[G0W0@r2SCAN] NaSr₂IO₆ (P2₁/c): theoretical Eg (G0W0) = 5.79 eV
[DFT (r2SCAN)] KPbVO₄ (100) surface (Pnma): IP = 5.76 eV